Computed values

compound; symmetry; system; theory; result
Hg3Zn3SSe5; P3m1; -; TASK; average electron effective mass 0.11 m_e
LaScO3; Imma; on the lattice of LaYO3; PBEsol; "polycrystalline shear modulus in the Voigt-Reuss-Hill approximation 37.78 GPa; Young's modulus E in the Hill approximation 97.91 GPa; polycrystalline Poisson's ratio ν (Hill average) 0.296; polycrystalline longitudinal sound velocity 5.059 km/s; polycrystalline transverse sound velocity 2.725 km/s"